First-principles data

DD-PBE0 on r2SCAN+rVV10 geometries gives a rutile (001) TiO2/SiO2 SL ((m, n) = (2, 2) cation layers, stress σ = 0, space group P-421m) (remark: not checked against measurements) a calculated E_g of 3.3 eV.
scalar-relativistic r2SCAN predicts that a single gas-phase pair of neutral Li and Co atoms (pair energy minus the sum of the isolated-atom energies, lowest state found) (remark: not checked against measurements; r2SCAN's free Co atom has a configuration that isn't the lowest in CCSD(T)) has an interatomic potential energy U(r) at r = 0.5 Å of 178.9 eV, an interatomic potential energy U(r) at r = 0.6 Å of 102.6 eV, an interatomic potential energy U(r) at r = 0.7 Å of 59.52 eV, an interatomic potential energy U(r) at r = 0.8 Å of 34.58 eV, an interatomic potential energy U(r) at r = 0.9 Å of 20.46 eV and an interatomic potential energy U(r) at r = 1 Å of 12.29 eV.
r2SCAN+rVV10 predicts that Sn-doped polar orthorhombic ZrO2 (Pca2₁) with Sn on 25% of cation sites (0 GPa, Zr24Sn8O64 quasirandom supercell, single configuration) has a one third of the trace of the static dielectric tensor at fixed strain of 25.1, a static dielectric constant along the long a axis at fixed strain of 18.7, a strain-clamped static dielectric constant ε_bb of 25.8 and an ε_33^S (static, polar axis c) of 30.8.
r²SCAN predicts that an O atom (of a hydroxyl; neighbours Ga at 1.92 Å (which has 4 O), Zn at 1.98 Å (4 O); H at 0.969 Å; 0.97 Å from the defect) at interstitial H (charge -1; as a hydroxyl; nearest metals Ga at 2.3 Å, Zn at 2.4 Å, Ga at 2.7 Å, Ga at 2.8 Å and Zn at 2.9 Å) in amorphous Ga-Zn oxide (Ga:Zn = 1:2) (remark: not checked against measurements; a learned potential made the glass; metals trap two of the electrons, and in HSE06 such forms are almost never as stable as charge +1; without the cell's charged background, about 0.2 eV higher per unit of positive charge; with the core hole its sign may differ) has a ΔE_B(O 1s, initial state) with respect to the pristine-film O average of 0.87 eV and an initial-state ΔBE(O 1s) vs. the same atom without the defect of 1.02 eV.